Na3YSc2Se6 [C2/m]
functional: r²SCAN
energy above the convex hull: 7 meV atom⁻¹
cohesion energy: 4.43 eV atom⁻¹
crystal density: 4.18 g/cm³

C17H13ClO6 [P-1]
functional: HSE06
theoretical electronic band gap: 4.9 eV

VMn4Ga [C2/m]
functional: r²SCAN
formation energy from the elements: -0.2 eV atom⁻¹

Ca12PdZn6 [Im-3]
functional: r²SCAN
DOS at EF: 0.83 per eV per atom